Computed values

Task: estimate the RPBE result for Ru grown pseudomorphically on the clean (100) surface of cubic TaN (remark: the same calculation in r2SCAN+rVV10 missed its lab check on wetting; depends on the slab's thickness, as the crystal is unstable; includes a change of the substrate itself; a form with a torn or sheared substrate is lower; a soft, vacancy-free slab, unlike the real crystal; the slab's layers can slide, which moves energies by 0.2 eV).
Answer: per-atom energy of added monolayer 2 with the unstrained bulk metal as zero 0.58 eV

Task: estimate the rev-vdW-DF2 result for Pd grown pseudomorphically on the clean (100) surface of cubic TaN (remark: the same calculation in r2SCAN+rVV10 missed its lab check on wetting; depends on the slab's thickness, as the crystal is unstable; includes a change of the substrate itself; a form with a torn or sheared substrate is lower; a soft, vacancy-free slab, unlike the real crystal; the slab's layers can slide, which moves energies by 0.2 eV).
Answer: per-atom energy of added monolayer 2 with the unstrained bulk metal as zero -0.02 eV

Q: What does RPBE give for pseudomorphic Rh on Pd(100) (remark: the same calculation in r2SCAN+rVV10 missed its lab check on wetting; the slab's magnetism may be an artefact)?
A: The per-atom energy of added monolayer 2 with the unstrained bulk metal as zero is -0.05 eV, the per-atom energy of added monolayer 3 with the unstrained bulk metal as zero is 0.00 eV and the subsurface burial energy of the first monolayer, per atom (negative if burial is favored) is -0.41 eV.

Task: estimate the PBEsol result for pseudomorphic Co on Fe(110) (remark: the same calculation in r2SCAN+rVV10 missed its lab check on wetting; a layer relaxed to another structure in this method).
Answer: per-atom energy of added monolayer 2 with the unstrained bulk metal as zero 0.10 eV and per-atom energy of added monolayer 3 with the unstrained bulk metal as zero 0.08 eV

Task: estimate the rev-vdW-DF2 result for pseudomorphic V/Rh(100) (remark: the same calculation in r2SCAN+rVV10 missed its lab check on wetting; a layer relaxed to another structure in this method).
Answer: per-atom energy of added monolayer 2 with the unstrained bulk metal as zero -0.15 eV and per-atom energy of added monolayer 3 with the unstrained bulk metal as zero 0.25 eV

Task: estimate the r2SCAN+rVV10 result for pseudomorphic Pd on Pt(110) (remark: this method missed its lab check on wetting; the program warned about an electronic state; the slab's magnetism may be an artefact; this method wrongly makes the bulk metal magnetic).
Answer: per-atom energy of added monolayer 2 with the unstrained bulk metal as zero 0.00 eV and per-atom energy of added monolayer 3 with the unstrained bulk metal as zero 0.02 eV

Q: What does r2SCAN+rVV10 give for pseudomorphic Ni on V(110) (remark: this method missed its lab check on wetting; the slab's magnetism may be an artefact)?
A: The per-atom energy of added monolayer 2 with the unstrained bulk metal as zero is 0.33 eV, the per-atom energy of added monolayer 3 with the unstrained bulk metal as zero is 0.22 eV and the subsurface burial energy of the first monolayer, per atom (negative if burial is favored) is 0.43 eV.

Task: estimate the RPBE result for the coherent Pb/TaC(100) film-substrate system, with Pb strained to the bare substrate (remark: the same calculation in r2SCAN+rVV10 missed its lab check on wetting; a layer relaxed to another structure in this method).
Answer: per-atom energy of added monolayer 2 with the unstrained bulk metal as zero 0.19 eV